[DFT (r2SCAN)] tetragonal Rb8Na2LiInAl4F24 [P4/mmm]: formation enthalpy = -3.36 eV/atom
[DFT (r2SCAN)] rhombohedral bismuth zinc oxide (BiZnO3) [R3]: density = 8.44 g/cm^3, signed distance to the hull of all other phases (positive above) = 116 meV/atom, crystal binding energy relative to isolated atoms = 3.65 eV/atom
[DFT (r2SCAN)] tetragonal aluminum iridium oxide (AlIr2O6) [P4_2/mnm]: density = 9.33 g/cm^3, signed distance to the hull of all other phases (positive above) = -9 meV/atom, crystal binding energy relative to isolated atoms = 5.45 eV/atom, density of states at the Fermi energy = 0.35 per eV per atom
[DFT (r2SCAN)] (0001)-oriented hexagonal SrLa2Y5NiBi6S2 surface [P6_3mc] (remark: on the first side of (0001), next to Sr): dissociation barrier of adsorbed H2 (r2SCAN) = 0.00 eV, DFT-r2SCAN transition-state energy for bond cleavage in H2 = -0.09 eV